DFT results

Calculations on Ag9Al5In (space group R3, #146) with BLYP (remark: doubtful) yield a near-Fermi-level density of states (DOS, window half-width ≈ 0.4 eV) of 0.264 states/eV per atom.
With DFT (r2SCAN), we obtain for BaNbP2O8 (space group P-3m1, #164) (shear strain of +1.12% between the [0001] and [1-100] directions) (remark: doubtful: a missing or small moment may come from starting with too little spin, or none) a near-Fermi-level density of states (DOS, window half-width ≈ 0.4 eV) of 0.383 states/eV per atom.
With WC, we obtain for TiNiCo6 (space group P4/mmm, #123) (67% unlike-species pairs, P4/mmm ordering) a near-Fermi-level density of states (DOS, window half-width ≈ 0.4 eV) of 1.118 states/eV per atom, a DOS spin polarization near EF of -62.42 % and a maximum spin magnetic moment on a single atom of 1.418 μ_B.
With rVV10, we obtain for Mo4ZrSTe9 (space group Cm, #8) a near-Fermi-level density of states (DOS, window half-width ≈ 0.4 eV) of 0.414 states/eV per atom.
With WC, we obtain for gamma-brass Au9In4 (under biaxial strain of +3% in the (001) plane, other dimensions fixed) a near-Fermi-level density of states (DOS, window half-width ≈ 0.4 eV) of 0.260 states/eV per atom.
With DFT (r2SCAN), we obtain for Sc2Pd11AuIn2 (space group I4/mmm, #139) a near-Fermi-level density of states (DOS, window half-width ≈ 0.4 eV) of 0.568 states/eV per atom.
With MS-PBEl, we obtain for TaMn2S6 (space group C2/m, #12) (moments aligned ferromagnetically) a near-Fermi-level density of states (DOS, window half-width ≈ 0.4 eV) of 0.329 states/eV per atom, a DOS spin polarization near EF of -64.15 % and a maximum spin magnetic moment on a single atom of 2.721 μ_B.
Calculations on Au2ZnGa3 (space group Pn-3m, #224) with DFT (r2SCAN) (remark: doubtful) yield a near-Fermi-level density of states (DOS, window half-width ≈ 0.4 eV) of 0.330 states/eV per atom.
With DFT (PBEsol), we obtain for MoRuIrO6 (space group P3m1, #156) a near-Fermi-level density of states (DOS, window half-width ≈ 0.4 eV) of 0.340 states/eV per atom, a DOS spin polarization near EF of -13.95 % and a maximum spin magnetic moment on a single atom of 1.609 μ_B.
With DFT (r2SCAN), we obtain for Sr4CuAuAs2 (space group P4/mmm, #123) (67% unlike-species pairs, P4/mmm ordering) (remark: doubtful) a near-Fermi-level density of states (DOS, window half-width ≈ 0.4 eV) of 0.282 states/eV per atom.
Calculations on Sn4SeS5Te2 (space group P1, #1) with rVV10 yield a near-Fermi-level density of states (DOS, window half-width ≈ 0.4 eV) of 0.247 states/eV per atom.
With hybrid DFT (HSE06), we obtain for Ba3Cu6SiGe2 (space group C2/m, #12) (biaxially strained by +1.5% in the (001) plane) a near-Fermi-level density of states (DOS, window half-width ≈ 0.4 eV) of 0.290 states/eV per atom and an average in-plane stress (tensile positive) of 2.179 GPa.
With DFT (PBEsol), we obtain for RuBC (space group P21/m) a near-Fermi-level density of states (DOS, window half-width ≈ 0.4 eV) of 0.411 states/eV per atom.
Calculations on Hf4Pt2In5 (space group P2/m) with DFT (r2SCAN) yield a near-Fermi-level density of states (DOS, window half-width ≈ 0.4 eV) of 0.443 states/eV per atom.
With r2SCAN+rVV10, we obtain for ZrSnTe10 (space group Amm2, #38) (under 4 GPa pressure) a near-Fermi-level density of states (DOS, window half-width ≈ 0.4 eV) of 0.342 states/eV per atom.
Calculations on CeFe2Al3 (space group P6/mmm) with DFT (PBEsol) (remark: doubtful) yield a near-Fermi-level density of states (DOS, window half-width ≈ 0.4 eV) of 1.605 states/eV per atom and a maximum spin magnetic moment on a single atom of 1.621 μ_B.
Calculations on Mo2Co5NiAl4 (space group I4/mmm, #139) with hybrid DFT (HSE06) yield a near-Fermi-level density of states (DOS, window half-width ≈ 0.4 eV) of 0.307 states/eV per atom.
With DFT (PBEsol), we obtain for Ru4CoPtAl6 (space group P4/mmm, #123) (under biaxial strain of +1% in the (001) plane, other dimensions fixed) a near-Fermi-level density of states (DOS, window half-width ≈ 0.4 eV) of 0.630 states/eV per atom, an E_strained − E_unstrained of 3.629 meV per atom and an average in-plane stress (tensile positive) of 4.550 GPa.
Calculations on W2Rh2CoAl5 (space group P1, #1) (Cm-ordered) with hybrid DFT (HSE06) yield a near-Fermi-level density of states (DOS, window half-width ≈ 0.4 eV) of 0.297 states/eV per atom.
With DFT (PBEsol), we obtain for V3Si4C7 (space group R3m, #160) (under 7.5 GPa pressure) a near-Fermi-level density of states (DOS, window half-width ≈ 0.4 eV) of 0.325 states/eV per atom.
Calculations on La3GeS2 (space group C2/m, #12) (C2/m-ordered) with DFT (PBEsol) yield a near-Fermi-level density of states (DOS, window half-width ≈ 0.4 eV) of 0.362 states/eV per atom and a ΔE relative to the Immm configuration of 10.99 meV per atom.
Calculations on ZnRhF6 (space group R-3, #148) with DFT (LDA) yield a near-Fermi-level density of states (DOS, window half-width ≈ 0.4 eV) of 0.655 states/eV per atom, a DOS spin polarization near EF of -47.39 % and a maximum spin magnetic moment on a single atom of 0.627 μ_B.
Calculations on PtCoNi2Si8 (space group R-3m) (at 6 GPa) with r2SCAN-L yield a near-Fermi-level density of states (DOS, window half-width ≈ 0.4 eV) of 0.203 states/eV per atom.
With DFT (r2SCAN), we obtain for SnGe3Pb10 (space group R3m, #160) a near-Fermi-level density of states (DOS, window half-width ≈ 0.4 eV) of 0.256 states/eV per atom.
Calculations on HfZr5Se6 (space group P-62m, #189) with DFT (r2SCAN) yield a near-Fermi-level density of states (DOS, window half-width ≈ 0.4 eV) of 0.408 states/eV per atom, an isotropic shear modulus μ (Hill approximation) of 42.01 GPa, an aggregate Young's modulus Y (VRH) of 111.1 GPa, an elastic tensor component C11 of 141.9 GPa, an elastic tensor component C12 of 93.96 GPa and an elastic tensor component C13 of 69.17 GPa.
Calculations on YNbN2 (space group P3m1, #156) (25% unlike-species pairs, P3m1 ordering) with DFT (r2SCAN) yield a near-Fermi-level density of states (DOS, window half-width ≈ 0.4 eV) of 0.192 states/eV per atom and a ΔE relative to the P63/mmc configuration of 153.8 meV per atom.
With rev-vdW-DF2, we obtain for Ir2TeSeF2 (space group P3m1, #156) (25% unlike-species pairs, P3m1 ordering) a near-Fermi-level density of states (DOS, window half-width ≈ 0.4 eV) of 0.710 states/eV per atom and an E_rel (reference: P3m1 ordering, 50% unlike pairs) of 386.0 meV per atom.
With DFT (PBEsol), we obtain for FeRuO4 (space group Imm2, #44) a near-Fermi-level density of states (DOS, window half-width ≈ 0.4 eV) of 0.707 states/eV per atom and a maximum spin magnetic moment on a single atom of 1.232 μ_B.
Calculations on Si3GeSn2 (space group P3m1) (-2% biaxial strain in the (0001) plane) with vdW-DF-cx yield a near-Fermi-level density of states (DOS, window half-width ≈ 0.4 eV) of 0.174 states/eV per atom.
Calculations on Hf6Co4Cu5Au (space group Amm2, #38) with DFT (LDA) yield a near-Fermi-level density of states (DOS, window half-width ≈ 0.4 eV) of 0.710 states/eV per atom.
With r2SCAN+rVV10, we obtain for MnCo2Al (space group Pm-3m, #221) (remark: doubtful: the average over energy may be far from the value at the Fermi level itself, and can even change the other way) a near-Fermi-level density of states (DOS, window half-width ≈ 0.4 eV) of 0.804 states/eV per atom.
With DFT (LDA), we obtain for Hf3SnSe7Te (space group P3m1, #156) (remark: doubtful: the average over energy may be far from the value at the Fermi level itself, and can even change the other way) a near-Fermi-level density of states (DOS, window half-width ≈ 0.4 eV) of 0.191 states/eV per atom.